Simulation summary

Calculations on the reaction C2H5S* → C2H5* + S* at a full inhibitor layer of diethyl disulfide (bound by Et2S2 → 2 C2H5S*; 2.6 per nm²) on clean Mo(110) (slab cell with a surface area of 1.54 nm²) with RPBE//r²SCAN+rVV10 (remark: r2SCAN+rVV10 missed its lab check on layers' densities and losses; the products may lie far above their lowest places) yield a ΔE_rxn to the adsorbed products of -0.24 eV.
Calculations on the reaction O-[C3H9Si]* + Hf(NO3)4 → O-Hf(NO3)3* + [C3H9Si]NO3 at a full inhibitor layer of (dimethylamino)trimethylsilane (bound by SiMe3(NMe2) + H* → SiC3H9* + C2H7N; 2.5 per nm²) on non-crystalline HfO₂ with 6.7 surface OH groups per square nanometer (1.19 nm² surface unit cell, gas-phase pressure of 10 Pa) with transition-state theory on rev-vdW-DF2//r²SCAN+rVV10 (remark: not checked against measurements; one patch of a glass that a learned potential made; with estimated vibrations) yield a log10 of the rate constant from the adsorbed state in s⁻¹ at 250 °C of -9.1.